First-principles data

We ran BEEF-vdW on Al<sub>2</sub>Ga<sub>2</sub>PAs<sub>3</sub> (space group F-43m) and found that its energy of formation is -0.4 eV per atom.

We ran BLYP on RbFeO<sub>6</sub>I (space group P312) and found that its net moment is 0.2 μB per atom.